Calculated properties

At the r²SCAN+rVV10 level, CrRh2 (Cmcm) shows an atomic volume of 13 Å3/atom.
At the r²SCAN+rVV10 level, NbSnS2Se2 (P-3m1) shows an atomic volume of 23 Å3/atom.
According to SevenNet-l3i5 (machine-learned potential), CoNbVO$_{6}$ (P1) has a G$_{VRH}$ of 34.17 GPa, a Young's modulus E in the Hill approximation of 90.22 GPa, a Poisson's ratio (Hill) of 0.320, a longitudinal acoustic velocity (polycrystalline average) of 5.356 km s⁻¹, a S-wave velocity of the polycrystalline material of 2.754 km s⁻¹ and a Θ$_{D}$ (elastic) of 398.5 K.
At the r2SCAN level, TiMoCN (P-6) shows a calculated band-gap energy of 0.0 eV.